Computed values

Within HSE, an O vacancy with added N near the interface of amorphous Al2O3 on amorphous InGaZnO4 (0.6 Å into the amorphous Al2O3 from interface 1) (remark: one site in one model; the passivant doesn't stay bonded at the defect; its depth differs with its charge) is found to have a total spin magnetization in charge state +4 of 1 μB, a N–O bond length, the shortest bond of the N atom, in charge state +4 of 1.345 Å, an intrinsic atomic orbital (IAO) partial charge of N in charge state +4 of 0.11 e and a max. Hirshfeld spin per atom (N, q = +4) of 0.63 μB. Within PBEsol on r²SCAN geometries, a substitutional Hf atom in W (tungsten) (Im-3m, cubic) (remark: not checked against measurements) is found to have a dissolution energy of Hf, referenced to bulk Hf of -0.24 eV. Within PBEsol on rescaled r²SCAN geometries, a free-standing 3.1 nm thick (111) film of Cu (Fm-3m) (15 atomic layers, with 9 O atoms/nm² adsorbed in an ordered layer on the top face) (remark: functionals differ widely on its moments) is found to have an electronic density of states D(E_F) per atom of the conducting material of 0.337 states/(eV atom). Within r²SCAN with HSE06 band edges, Ge on Zn's site in zinc-blende ZnS (F-43m) (remark: a charge may not be stable; such peaks were too low in GaN) is found to have an emission peak energy for radiative electron capture in charge state +1 of 1.16 eV.